DFT results

formula, symmetry, system, theory, remark, result
tantalum ruthenium telluride TaRuTe4, Pmn21, "r2SCAN-relaxed structure, a < b < c", r2SCAN, "without dispersion, so weakly bound layers or chains may lie too far apart", "(ρ₀λ)_a, constant mean free path 22.0 ×10⁻¹⁶ Ω m²; product of bulk resistivity and electron mean free path for current along b, with constant mean free path 116 ×10⁻¹⁶ Ω m²; resistivity–mean free path product for transport along c, constant-λ approximation 168 ×10⁻¹⁶ Ω m²; constant-mean-free-path ρλ (harmonic mean over the three principal axes) 49.9 ×10⁻¹⁶ Ω m²"
antimonselite (antimony triselenide), -, "B incorporated on the Sb sublattice, Wyckoff 4c, CN = 6 (Se), d_avg = 2.95 Å", DD-RSH-CAM, a further charge may be stable; a charge may not be stable; a lower state may be missing, lowest thermodynamically stable charge state -2 e
quartz (silica), P3221, "pair made of N incorporated on the O sublattice and Sn incorporated on the Si sublattice, charge 0, spin 1/2, about C1 symmetry, nucleus: Sn with 3 O at 1.91 to 1.92 Å and 1 N at 1.99 Å, part of the defect, 1.99 Å from the atom with the most spin", PBEsol on HSE06 geometries, the isotropic part lacks core polarization, isotropic ¹¹⁹Sn hyperfine coupling constant A_iso 512 MHz; anisotropic ¹¹⁹Sn hyperfine coupling constant b (A∥ = a + 2b) -12.3 MHz
gaseous Zn(acac)2(CO), -, acac: acetylacetonato, PBE0-D3(BJ), -, "shortest Zn–O bond distance between the central atom and a ligand 1.938 Å; longest Zn–O coordination distance at the Zn center 1.941 Å; Zn-C bond distance, center to ligand 3.399 Å; intrinsic atomic orbital charge on the central Zn 1.53 e; Bader partial charge on the Zn centre 1.39 e"
surface step TiF4* + AlCl3* → AlCl3F* + TiF3* on the aluminum-terminated (110) face of Al3Ti, -, -, rev-vdW-DF2, this method missed its lab check, Ea relative to separately adsorbed reactants 0.95 eV
pentamolybdenum trisilicide, I4/mcm, "randomly placed Mo vacancies, defect-to-lattice-site ratio 6.2:100, corresponding to 10% of the molybdenum positions", LDA on PBEsol geometries, -, Fermi-level DOS per atom 0.61 states/(eV atom)
wet-etch step in which H3PO4 in water breaks the Si-N bond of the SiCN cluster model Si(CH3)(NH2)2-NHSiH3, -, "3 extra explicit H2O, [etchant] = 1 M, associative pathway", r²SCAN-D4/SMD//B3LYP-D4, "this method missed its lab check; the change with temperature is unreliable; probably overstates the barrier, as another protonated group would leave first; ωB97M-V's Si-N barriers are far below those from measured etch rates", log10 of the Eyring rate constant per bond (s⁻¹) at 80 °C and 1 M etchant 5.8; log10 of the Eyring rate constant per bond (s⁻¹) at 160 °C and 1 M etchant 6.9
bare W(110) surface, -, "O atom (in C5MoO5; bonded to C, and to W of the surface; one of 2 alike) of reacted Mo(CO)6 (split into C5MoO5 (on W) and CO (on W)), coverage 0.88 × 10¹⁴ cm⁻²", RPBE ΔSCF on r²SCAN+rVV10 geometries, "its lab check passed, but had no case like this; other products may be lower", "EB(O 1s) (EF = 0, calibrated to one experimental line) 530.66 eV"
monoclinic zirconium dioxide, -, "pair made of Cl incorporated on the O sublattice and N incorporated on the O sublattice, lowest formation energy configuration for each q", r2SCAN, not checked against measurements, "ΔV_rel (q = -1, EF = EV) 6.4 Å³; relaxation volume for q = -1, EF at the CBM 6.2 Å³"
"a-InGaZnO4 (low density, 5.24 g/cc)", -, "O atom (bonded to 2 Ga and 1 Zn; 2.84 Å from the defect) at an O vacancy holding one H (charge -1; as H on metal; the missing O was bonded to 2 In and 1 Ga; nearest metals Ga at 1.8 Å, In at 2.2 Å, In at 2.5 Å, Ga at 3.2 Å and In at 3.5 Å)", r2SCAN, "such values missed their lab check; a learned potential made the glass; metals trap two of the electrons, and in HSE06 such forms are almost never as stable as charge +1; includes a lasting rearrangement of the glass", ¹⁷O C_Q 5.35 MHz; EFG asymmetry parameter η 0.64
wet-etch step in which H2SO4 in water breaks the In-O bond of the In2O3 cluster model In(OH)2(H2O)-OIn(OH)2(H2O), -, "route starting with metal binding of the new group, in 1 M pre-associated etchant with 3 extra explicit solvent waters", r²SCAN-D4/SMD//B3LYP-D4, "this method missed its lab check; includes the metal's uptake of water; the metal may hold too few waters; forms with a further bridge, which can be much lower, were left out", ΔG(separated reactants → product complex) at 25 °C -110.8 kJ mol⁻¹
amorphous Ga-Zn-O with Ga:Zn = 1:2, -, "O atom (neighbours Zn at 1.87 Å (which has 4 O), Zn at 1.88 Å (4 O), Zn at 1.93 Å (4 O); 2.84 Å from the defect) at an O vacancy holding one H (charge -1; as H on metal; the missing O was bonded to 4 Zn; nearest metals Zn at 1.6 Å, Zn at 1.8 Å, Zn at 1.9 Å, Zn at 2.1 Å and Zn at 2.9 Å)", r2SCAN, "such values missed their lab check; a learned potential made the glass; it may ionize in a larger cell; metals trap two of the electrons, and in HSE06 such forms are almost never as stable as charge +1", ¹⁷O C_Q 4.36 MHz; EFG asymmetry parameter η 0.58
V_O in a-Ga2O3, -, averaged over sites, DD-PBE0 + transition-state theory with r²SCAN prefactors, a learned potential made the glass; not checked against measurements; in r2SCAN it would probably ionise first at most sites; a larger cell would probably lower r2SCAN's barrier at most sites, lg(k/s⁻¹) of lowest-barrier vacancy hopping at 100 °C in charge state 0 -13.8; lg(k/s⁻¹) of lowest-barrier vacancy hopping at 250 °C in charge state 0 -5.9; lg(k/s⁻¹) of lowest-barrier vacancy hopping at 400 °C in charge state 0 -1.5
intermetallic LiPd2Sn, Fm-3m, at the r2SCAN equilibrium geometry, r²SCAN with spin–orbit coupling + Boltzmann transport with a constant mean free path, the same calculation in r2SCAN missed its lab check; the lattice has imaginary phonons at 295 K in one or more functionals, ordinary Hall coefficient for ωcτ ≪ 1 at 295 K (RH < 0 for electrons) 0.055 ×10⁻¹⁰ m³/C
amorphous Ga-Zn-O with Ga:Zn = 2:1, -, "Ga atom (bonded to 6 O at 1.90 to 2.20 Å), undefected host, quenched structure no. 2", LAK on r²SCAN geometries, such values missed their lab check; a learned potential made the glass, NQCC C_Q for Ga-71 -18.2 MHz
intermetallic SrPd2Bi2, P21/m, "r2SCAN-relaxed structure, b < a < c", LAK, "without dispersion, so weakly bound layers or chains may lie too far apart", average Fermi velocity 6.27 ×10⁵ m/s